HSE06 (relaxed in HSE06) run on Cl_O defect in a-In-Ga-Zn-O with a cation ratio of In:Ga:Zn = 1:1:4, Fermi level at the CB minimum, reservoirs ½Cl2 and ½O2 (remark: a learned potential made the glass; not checked against measurements; some of its traps are shallow in r2SCAN, and may ionise in a larger cell) finished: σ of the defect formation energy E^f over all sampled sites for q = -1 = 0.61 eV
RPBE on r²SCAN geometries run on an extra Si atom in amorphous Ti35Al15N50, relaxed from the largest voids, mean over sites (remark: the same calculation in r2SCAN missed its lab check; a learned potential made the glass; single hops understate the barrier to diffusion) finished: lowest single-hop migration barrier = 1.44 eV, solution energy at the transition state of the lowest-barrier hop (bulk Si reference) = 2.23 eV
HSEsol run on InGaZnO4 in P2/m, F on O's site next to interstitial F, with its cations ordered, in its lowest form at each charge (remark: the supercell may bias an open shell's anisotropy; not checked against measurements) finished: lowest eigenvalue of the elastic dipole tensor in charge state +1, with the Fermi level at the VBM (positive for lattice expansion) = 11.8 eV, middle principal elastic dipole moment at charge +1, Fermi level at VBM (sign convention: positive expands the crystal) = 14.3 eV, P_1 in the +1 charge state for E_F = E_v (elastic dipole principal values ordered P_1 ≥ P_2 ≥ P_3, positive for dilatation of the crystal) = 17.0 eV
transition-state theory on ωB97M-V//r²SCAN+rVV10 run on amorphous SiO2 with 4.1 OH/nm², reaction O-H* + Ru(chd)(CO)3 → O-Ru(CO)3(chd·H)* (Ru(chd)(CO)3 = tricarbonyl(1,3-cyclohexadiene)ruthenium) at a full inhibitor layer of acetic acid (bound by AcOH + OH* → C2H3O2* + H2O; 3.4 per nm²), in-plane cell area 1.45 nm², pressure of the gas 10 Pa (remark: not checked against measurements; one patch of a glass that a learned potential made; the product can fall back, so it assumes a further step that takes 1 s; the slab has a lower form; with estimated vibrations) finished: lg(r_net / s⁻¹) per site, competing pathways excluded, T = 150 °C = -31.7, lg(r_net / s⁻¹) per site, competing pathways excluded, T = 250 °C = -28.0, lg(r_net / s⁻¹) per site, competing pathways excluded, T = 350 °C = -25.9